{"compound": "Ba9CN10Nb2O", "space_group": "P-1", "method": "hybrid DFT (HSE06)", "theoretical direct gap E_g^dir [eV]": 2.79}
{"compound": "Cu2HgSiTe2S2", "space_group": "C2", "system": "temperature: 600, carriers: electrons, doping: 19", "method": "AMSET, without screening, in r2SCAN with spin-orbit coupling", "μ_e (AMSET, 600 K) [cm²/(V s)]": 152, "n-type Seebeck coefficient S (10¹⁹ cm⁻³, 600 K, AMSET) [uV/K]": -205}
{"compound": "SeSn3Te2 (10-11)", "space_group": "P-3m1", "method": "r2SCAN+rVV10", "surface formation energy [J/m²]": 0.36}
{"compound": "KNa2", "space_group": "P-3m1", "method": "DFT (r2SCAN)", "intrinsic resistivity at 300 K [micro-ohm cm]": 11.1}
{"compound": "Ru5Ir", "space_group": "P-62m", "method": "r2SCAN+rVV10", "bulk modulus B_0 [GPa]": 358}
{"compound": "Li2MnTi3O8", "space_group": "P31c", "method": "r2SCAN+U", "remark": "the magnetic order is undecided", "maximum local magnetic moment [μ_B]": 4.19, "magnetisation μ_0M [T]": 0.39, "energy change from FM to the most stable non-FM ordering [meV per magnetic atom]": 0.0}
{"compound": "BaBi3", "space_group": "Pm-3m", "method": "G₀W₀@r2SCAN", "G0W0 band narrowing at the Fermi level (r2SCAN starting point) [%]": 2, "occupied bandwidth from G₀W₀ on top of r²SCAN [eV]": 4.73, "Fermi-level renormalisation factor Z from single-shot GW on r²SCAN": 0.753}
{"compound": "BaRh2Si9", "space_group": "C2/c", "method": "DFT (r2SCAN)", "ρ [g/cm³]": 4.75, "energy relative to competing phases [meV/atom]": 11, "cohesive energy E_c [eV atom⁻¹]": 4.97}
{"compound": "Mo2Nb2Ta", "space_group": "Cmcm", "method": "DFT (r2SCAN)", "volume per atom [Å³/atom]": 16.9}
{"compound": "O2Ti3 (10-14)", "space_group": "R-3c", "method": "DFT (r2SCAN)", "surface formation energy [J/m²]": 2.12}
{"compound": "Rh4Cu", "space_group": "R-3m", "method": "DFT (r2SCAN)", "bulk modulus B_0 [GPa]": 254}
{"compound": "nickel orthosilicate spinel", "method": "Boltzmann equation in r2SCAN+U", "remark": "without scattering by spins", "ratio of maximum to minimum directional lattice thermal conductivity at room temperature from the Boltzmann transport equation with r2SCAN+U": 1.00, "lattice thermal conductivity along the least conductive direction at room temperature (r2SCAN+U) [W/(m·K)]": 28.49, "Tr(κ_ph)/3 at room temperature from the phonon Boltzmann equation at the r2SCAN+U level [W/(m·K)]": 28.49}
{"compound": "ordered Hg0.5Cd0.5Te0.5Se0.5", "space_group": "I2_12_12_1", "method": "r2SCAN+rVV10", "magnetic moment [μB/atom]": 0.00}
{"compound": "LaZn5 (11-20)", "space_group": "P6/mmm", "method": "DFT (r2SCAN)", "E_vac − E_F [eV]": 4.00}
{"compound": "lithium diselenide", "space_group": "P-1", "method": "DFT (r2SCAN)", "ρ [g/cm³]": 3.38, "energy relative to competing phases [meV/atom]": 52, "cohesive energy E_c [eV atom⁻¹]": 3.08}
{"compound": "Sr2ZnSbP", "space_group": "P-6m2", "method": "r2SCAN+rVV10", "volume per atom [Å³/atom]": 28.1}